Computed values

When Rh3Zn2Bi in P-3m1 is calculated with HSE06 (remark: doubtful: it includes the strain energy of another functional's geometry), the formation energy is -0.4 eV per atom.
We ran r²SCAN+D3(BJ) on Cd5HgS3Se3 in P3m1 and found that its formation energy is -0.7 eV per atom.
When Ti3Mn8Al in P3m1 is calculated with MACE-MPA-0 (machine-learned potential), the formation energy is -0.3 eV per atom.
We ran r²SCAN on Nb2WHfO8 in Cmmm and found that its formation energy is -2.7 eV per atom.
When PbNb6O16 in Amm2 is calculated with HSE06 (remark: doubtful: it includes the strain energy of another functional's geometry), the formation energy is -2.6 eV per atom.
When Pb3ZnS4 in Pmm2 is calculated with WC (remark: doubtful: it includes the strain energy of another functional's geometry), the formation energy is -0.5 eV per atom.
When W5Se8 in C2/m is calculated with PBEsol, the formation energy is -0.3 eV per atom.
We ran HSE06 on NaAu3ZrTe4 in P-42m and found that its formation energy is -0.5 eV per atom.
We ran PET-OMAD-S (machine-learned potential) on Cs3Rb2AuSbP in R3m and found that its formation energy is -0.4 eV per atom.
When Sn3S2Se2Te2 in P-3m1 (P3m1-type order, 17% pairs of dissimilar atoms) is calculated with HSE06+D3(BJ) (remark: doubtful: it includes the strain energy of another functional's geometry), the formation energy is -0.3 eV per atom.
When MgLa2SiS6 in R-3 is calculated with GAM, the formation energy is -1.1 eV per atom.
We ran r²SCAN on Zr4TiTaN6 in Amm2 and found that its formation energy is -1.8 eV per atom.
When CaIn2As in P4/mmm is calculated with LAK, the formation energy is -0.4 eV per atom.
When MgSc2Ge2 in P4/mbm is calculated with SevenNet-l3i5 (machine-learned potential), the formation energy is -0.7 eV per atom.
We ran WC on PtLi8 in I4/mmm (remark: doubtful: it includes the strain energy of another functional's geometry) and found that its formation energy is -0.2 eV per atom.
When Cs2LiRhF6 in Fm-3m is calculated with rSCAN, the formation energy is -2.6 eV per atom.